DFT-r2SCAN gives a slab model of the (110) surface of CuZnO2 (thickness ≈ 8 Å, indexed as {110} in the underlying tetragonal cell, Pb substituted for the outermost Cu) a net magnetic moment μ of 0.12 μB/atom.
HSEsol gives the (110) surface of tetragonal zircon BiVO4 (I41/amd) (7.7 Å film) a CBM depth below vacuum of 5.05 eV.
PBE+D3(BJ) gives an ultrathin sheet of HfNbSe4 (P2/m, No. 10) (2-layer slab) (remark: doubtful) a density of states within about 0.2 eV of the Fermi energy of 0.459 states/eV per atom.
SevenNet-0 (machine-learned potential) predicts that LaRhSi3 (I4mm, No. 107) has a ΔE_f of -0.85 eV atom⁻¹.
DFT (LDA) gives a sheet of InGaSe3 (R3m) (3 layers) a calculated band gap E_g of 0.00 eV.
PBE+D3(BJ) predicts that an ultrathin sheet of tetradymite (Bi2Te2S) (R-3m, No. 166) (1L nanosheet) has an electron effective mass of 0.10 m_0.
DFT-PBEsol gives a (110)-oriented surface of MnFePdNi (Pmm2, No. 25) (slab thickness = 8.5 Å) a calculated band gap E_g of 0.00 eV.
DFT-PBEsol gives AuMn (Pm-3m, No. 221) a cell parameter a of 3.137 Å. When AuMn (Pm-3m) is measured, a = 3.255 Å (β, CsCl type).